{"compound": "orthorhombic Ca₂Cu₅Zn₅", "space_group": "Pmmm", "method": "DFT-r2SCAN", "wavelength (dip in reflectance) [nm]": 390, "reflectance (dip in reflectance) [%]": 42}